Simulation summary

Ti5Ge3 in #162, Bi_Ge center, 1 in 18 by AM05 => N(E) within ~0.4 eV of E_F 0.798 states/eV per atom
CaIr2SiGe in #107 by PET-OMat-S (machine-learned potential) => elastic constant C44 65.36 GPa, Hill-averaged Poisson ratio 0.252, polycrystalline longitudinal sound velocity 4.795 km/s, transverse elastic wave velocity in the polycrystal 2.763 km/s, Debye temperature from elastic wave velocities 351.0 K
PtPS in #198, (001) slab, 8.7 Å film by HSE (remark: doubtful: it includes the strain energy of another functional's geometry) => surface energy γ 0.20 J/m²
Hf4S3Se5 in Pm, P substituting for Se (site 2 of 5), 1 in 10 by r2SCAN+D3(BJ) => calculated highest occupied to lowest unoccupied eigenvalue gap 0.000 eV
Ta6W5Co in #71 by HSE => calculated E_g 0.00 eV
BaPdNiGa in #160 by MGGAC => N(E) within ~0.2 eV of E_F 0.508 states/eV per atom, average band velocity magnitude at E_F 4.428 10⁵ m/s
InGaSSe in #156, 2D sheet, 2 layers by rVV10 (remark: doubtful) => valence band maximum below the vacuum level 5.99 eV
MgZr2Pt in #99 by EAM (force field) => bulk modulus 109 GPa
Rb2ZnTe2 in #72, P_Te center, 1 in 12 by HSE => substitution energy 2.26 eV
A15 niobium-germanium in #223, K_Nb center, 1 in 24 by SevenNet-0 (machine-learned potential) => substitution energy 4.24 eV
mercury sulfide in #62 by HSE06+D3(BJ) (remark: doubtful: it includes the strain energy of another functional's geometry) => formation enthalpy -0.27 eV per atom; vs expt.: HgS (α (cinnabar), P3121): formation enthalpy = -58.2 kJ/mol, or -0.302 eV/atom (298 K)
Cu3Sc2InO6 in C2/m by HSE => volumetric mass density 5.181 g/cm^3, average nearest-neighbor distance ⟨d_NN⟩ 1.911 Å, a 5.636 Å, unit-cell edge length b 9.763 Å, unit cell dimension c 6.024 Å, β (conventional cell) 108.1 °
In2Al3BAs6 in #8 by LC-ωPBE => calculated largest energy gap near the Fermi level 5.288 eV, calculated highest occupied to lowest unoccupied eigenvalue gap 5.288 eV
MnNiGe in #63 by SevenNet-0 (machine-learned potential) => cell volume per atom 12.6 Å^3/atom
Au7GaSn2Sb2 in #139, neutral Sn_Au center (6-fold site), 24-atom cell by r²SCAN => mean radial shift ⟨Δr⟩ of the defect's first neighbours (negative if inward) 0.121 Å, max. displacement of host atoms 0.785 Å
dichromium carbide in #140 by RPA@r2SCAN => formation enthalpy 0.03 eV per atom
BaMgCu in #129 by PET-MAD-S 1.6 (machine-learned potential) (remark: doubtful: it relaxed to a cell whose proportions differ from the given one's by over 8%) => formation enthalpy -0.05 eV per atom
CrTi2ZrN4 in #123, Hf_Zr center, 1 in 4 by GGA-PBEsol => a 4.288 Å, unit cell dimension c 4.291 Å, average distance from the dopant site to its 6 nearest neighbors 2.131 Å, atomic volume change ΔΩ/Ω_0 -0.281 %
Ti2SnS6 in #162 by DFT-LDA => N(E) within ~0.4 eV of E_F 0.250 states/eV per atom, frequency of the highest optical mode at Γ in the computed cell 377.4 1/cm, ΔH_mix relative to SnS2 (P-3m1) and TiS2 (P-3m1) 88.66 meV/atom
MgCu4Bi in F-43m, Pt substituting for Cu, 1 in 16 by r2SCAN+rVV10 => N(E) within ~0.4 eV of E_F 0.316 states/eV per atom
CmCl3 in #176, (0001) slab, 8.2 Å film by GGA-PBEsol => average nearest-neighbor distance ⟨d_NN⟩ 2.705 Å, slab thickness between the outermost nuclei 6.673 Å, minimum nearest-neighbour distance 2.684 Å
Mg2YPd4Zn in #166, neutral Y_Mg center, 32-atom cell by r²SCAN => mean radial shift ⟨Δr⟩ of the defect's first neighbours (negative if inward) 0.086 Å, max. displacement of host atoms 0.451 Å
Sr2Au4AgZn3 in #115, neutral Vac_Au center (site 3 of 3), 30-atom cell by r²SCAN => mean radial shift ⟨Δr⟩ of the defect's first neighbours (negative if inward) -0.528 Å, max. displacement of host atoms 0.975 Å
Sn3Se3S in #11, 2D sheet, 2 layers by HSE => calculated E_g 0.57 eV
Ba2ZnIn, slab cut parallel to the (110) plane, about 14 Å thick, with Ca for the outermost Ba by GGA-PBEsol => WF 3.22 eV
Eu2SiS4 in P21/m by GGA-PBEsol => largest local spin magnetic moment μ_spin 6.851 μ_B
nickel metavanadate in #38, (010) slab, 5.3 Å film by GGA-PBEsol => largest local spin magnetic moment μ_spin 1.378 μ_B
Sc5Co2Te in #69, Ta_Sc center (4-fold site), 1 in 20 by GGA-PBEsol => substitution energy 0.35 eV
HfTiSe3Te in P3m1 by rev-vdW-DF2 (remark: doubtful) => N(E) within ~0.4 eV of E_F 0.394 states/eV per atom
L12 PdCu3 in Pm-3m, Ta substituting for Cu, 1 in 24 by r2SCAN+D3(BJ)-ATM => substitution energy -0.25 eV
VIr3 in #221, Cu_V center, 1 in 8 by GGA-PBEsol => N(E) within ~0.4 eV of E_F 0.696 states/eV per atom
NiAs-type titanium monoselenide, In_Ti center, 1 in 18 by GGA-PBEsol => substitution energy 3.57 eV